| Crystal | System | Theory | Remark | Result |
|---|---|---|---|---|
| alpha-quartz silica | substitutional germanium impurity at the silicon site paired with a substitutional magnesium impurity at the silicon site, ground-state configuration in each charge state | r2SCAN | depends on the cell's size; its two charges lie on unlike sites or axes; not checked against measurements | pressure coefficient of the transition level's height above the valence band (0/-1) -16 meV/GPa; pressure coefficient of the transition level's depth below the conduction band (0/-1) 109 meV/GPa |
| rhombohedral perovskite lanthanum aluminate | substitutional tin impurity at the aluminum site, ground-state configuration in each charge state | DD-r2SCAN | rough, as the host's stress is far from linear; not checked against measurements | pressure coefficient of the transition level's height above the valence band (+1/-1) 30 meV/GPa; pressure coefficient of the transition level's depth below the conduction band (+1/-1) -39 meV/GPa |